1. monoclinic ZrO₂ [P2₁/c], C_O-C_O pair, charge -1, spin 1/2, on the O site with 4 Zr at a mean 2.21 Å and the O site with 3 Zr at a mean 2.09 Å, about C1 symmetry, nucleus: Zr with 6 O at 2.03 to 2.51 Å and 1 C at 2.26 Å, 2.26 Å from the atom with the most spin: PBEsol on HSE06 geometries (remark: this charge is never the stable one) site spin magnetisation (Voronoi-cell integration) 0.101 electrons
2. HfZrO4 [Pc], Sr on Hf's site next to Y on Hf's site, polar orthorhombic phase, Hf and Zr in alternate (001) planes, charge -1, atom: O with 1 O at 1.49 Å, 1 Zr at 2.14 Å, 1 Y at 2.24 Å and 1 Sr at 2.48 Å, 2.2 Å from the defect: DFT-r2SCAN ground-state Bader charge of O -0.74 e, O Bader charge variation ΔQ with respect to the perfect lattice 0.58 e